DFT results

We ran ωB97M-V/SMD//B3LYP-D4 with no outer waters on the [WO₂(O₂)(OH)]⁻ anion in water (roughly trigonal bipyramidal, singlet, ligand bound by 2 O; ligand, in any protonation state: peroxide) and found that its HOMO eigenvalue is -9.678 eV, its LUMO energy (may be a diffuse state) is 0.977 eV, its continuum-model energy of solvation is -268.4 kJ/mol and its dipole moment about the center of mass is 3.67 D.
We ran transition-state theory on optB88-vdW//r2SCAN+rVV10 on bis(ethylcyclopentadienyl)ruthenium adsorbed on a full inhibitor layer of acetic acid (bound by AcOH + OH* → C2H3O2* + H2O; 3.9 per nm²) on amorphous Ta₂O₅ with 4.7 OH/nm² (1.27 nm² slab cell, gas phase at 10 Pa) (remark: not checked against measurements; one patch of a glass that a learned potential made; the slab has a lower form; with estimated vibrations) and found that its log10 of the equilibrium fractional coverage by the intact molecule at 250 °C, ignoring reactions is -4.7.